At the r2SCAN+rVV10 with HSE06 band edges level, F-43m BeTe(110) on I41/a SrZnF4(001), fit 2 shows a valence-band edge of the film above that of the substrate of 5.29 eV and a conduction-band edge of the film above that of the substrate of 0.0152 eV.